First-principles data

According to DFT-r2SCAN, HfNb$_2$C$_2$ [R-3m, #166] has a net spin moment of 0.00 μB/atom.
According to DFT-r2SCAN, CsSrP [P4/nmm, #129] has a net spin moment of 0.00 μB/atom.